Q: What does r²SCAN+rVV10 on rescaled r²SCAN geometries give for N trapped at a vacancy of W in W2C (P-31m) (remark: not checked against measurements; the lowest interstitial has a host atom off its site, which may take a high barrier to reach; in the undisturbed crystal it would dissolve less, bind to vacancies more strongly and perhaps move faster)?
A: The log₁₀ c_v for 50% N trapping at 100 °C (c_v in vacancies per host atom) is -13.3, the log₁₀ c_v for 50% N trapping at 400 °C (c_v in vacancies per host atom) is -7.4 and the log₁₀ c_v for 50% N trapping at 800 °C (c_v in vacancies per host atom) is -4.7.